First-principles data

| Crystal | Space group | Case | Functional | Remark | Result |
|---|---|---|---|---|---|
| trigonal Ba3CaRu2O9 | P-3m1 | - | r2SCAN | doubtful | max. atomic spin moment ms 1.677 μ_B |
| AlB2-type MoB2 | - | - | WC | - | near-Fermi-level density of states (DOS, window half-width ≈ 0.4 eV) 0.500 states/eV per atom |
| rhombohedral YAlO3 | R-3c | neutral Al-on-Y antisite defect (Al_Y), 40-atom cell, from the pure elements | HSE06 | - | defect formation energy 3.5 eV |
| LaNbO4 | I41/a | (101) surface, 4.9 Å film | HSE06 | - | electron affinity χ 1.9 eV |